r²SCAN+U run on defect antifluorite Li₅FeO₄ finished: 3d orbital population per Fe atom (occupied states) = 5.8, normalized first moment of the occupied Fe 3d projected density of states about the VBM = -4.81 eV, 2p orbital population per O atom (occupied states) = 5.4, normalized first moment of the occupied O 2p projected density of states about the VBM = -1.95 eV
r²SCAN+rVV10 run on Yb₃SbBr₃ [Pm3̄m], 121Sb nuclear gamma resonance (NGR) spectrum finished: δIS (Sb, rel. to InSb) = 1.90 mm/s, antimony nuclear quadrupole coupling e²Qq = 0.00 mm/s
r²SCAN run on Zr2Ga2Al [P4/mbm] finished: mean Bader basin volume V_Bader of Zr = 16.0 Å3, mean Bader basin volume V_Bader of Ga = 22.6 Å3, mean Bader basin volume V_Bader of Al = 14.2 Å3
r²SCAN run on Y₂MnIr₃Si₄ [P4̄m2] finished: C11 = 213 GPa, C12 = 126 GPa, C13 = 135 GPa, C33 = 245 GPa, C44 = 70.5 GPa, C66 = 46.8 GPa
r²SCAN+U shifted to the HSE06 gap run on GdCoO₃ [Pnma] finished: refractive index at 589 nm for light polarized along a = 2.51, RI at 589 nm (along b) = 2.49, index of refraction for c-polarized light (589 nm) = 2.48
r²SCAN run on Ba₂Ag₂TeSF₂ [P4mm] finished: in-plane (ab) electron effective mass = 0.36 m₀, me* along c = 0.45 m₀
r²SCAN run on Nb₂CoB₂ [Immm] finished: C11 = 427 GPa, C12 = 149 GPa, C13 = 174 GPa, C22 = 472 GPa, C23 = 141 GPa, C33 = 514 GPa
r²SCAN run on Ti₈C₄Bi [C2/m] finished: shortest Ti–C distance = 2.10 angstrom, shortest Ti–Bi distance = 3.13 angstrom
r²SCAN run on RbLiSO₄ [P2₁/c] finished: mean Bader basin volume V_Bader of Rb = 26.3 Å3, mean Bader basin volume V_Bader of Li = 3.0 Å3, mean Bader basin volume V_Bader of S = 3.5 Å3, mean Bader basin volume V_Bader of O = 17.2 Å3
r²SCAN+rVV10 run on C₁₃H₁₃F₃N₂O₄S [P1̄] finished: [011̄]-direction electron mass = 1.5 m₀, electron mass 23° off the [110] direction = 29 m₀, electron mass 23° off the [11̄0] direction = 46 m₀
r²SCAN+rVV10 run on Sc₂Te₃ [P2₁/m] finished: C46 = 5.9 GPa
r²SCAN with spin–orbit coupling run on RbMg2Zn2P3 [R-3m] finished: electronic band gap at the r2SCAN+SOC level = 0.54 eV
r²SCAN run on KTlHg2F8 [P2/m] finished: electron mass 25° off the [101] direction = 0.49 m₀, electron effective mass perpendicular to that direction = 0.70 m₀
r²SCAN+rVV10 run on BaCuScTe₂S [Cmcm] finished: energy above the convex hull = 24 meV per atom, cohesion energy = 4.64 eV/atom, theoretical density = 5.68 g cm⁻³, formation energy E_f calculated with spin–orbit coupling (SOC) = -1.522 eV/atom
r²SCAN run on MoRhIr2 [Ama2] finished: Bader partial charge averaged over Mo sites = 1.16 e, Bader partial charge averaged over Rh sites = -0.22 e, Bader partial charge averaged over Ir sites = -0.47 e
r²SCAN shifted to the HSE06 gap run on RbTlTiO₃ [Cmcm] finished: n∞ = 1.99, clamped-ion dielectric permittivity ε(∞) = 3.95, refractive index at 589 nm = 2.05, long-wavelength Δn = 0.036, refractive-index anisotropy at 589 nm = 0.036, Abbe coefficient = 22
r²SCAN run on Pt₈SiB₂ [C2/m] finished: C11 = 293 GPa, C12 = 221 GPa, C13 = 210 GPa, C22 = 206 GPa, C23 = 182 GPa, C33 = 301 GPa
r²SCAN run on Zn₃Al [Pmmm] finished: mean atomic volume = 14.9 Å³/atom
r²SCAN run on SrPtSeO₆ [P312] finished: E(VB) − E(VB−1) = 0.14 eV
r²SCAN run on YMgRh4 [F-43m] finished: ratio of absorption cross-section to particle volume for a small sphere suspended in water at wavelengths of 400 to 700 nm = 16 μm²/μm³, ratio of absorption cross-section to particle volume for a small sphere suspended in water at wavelengths of 700 to 1350 nm = 3.0 μm²/μm³
r²SCAN run on YFeSi₂ [P2₁/m] finished: mean atomic volume = 16.3 Å³/atom
r²SCAN run on Hf₂MnRu [P4/mmm] finished: mean atomic volume = 17.1 Å³/atom
r²SCAN+rVV10 run on Ba₂In₂Bi₂P [C2/m] finished: ratio of absorption cross-section to particle volume for a small sphere suspended in water at wavelengths of 400 to 700 nm = 21 μm²/μm³, ratio of absorption cross-section to particle volume for a small sphere suspended in water at wavelengths of 700 to 1350 nm = 5.1 μm²/μm³
r²SCAN+rVV10 run on CsCuPaS4 [P21/m] finished: interband imaginary permittivity ε″ at 3 eV = 4.3, interband imaginary permittivity ε″ at 5 eV = 3.9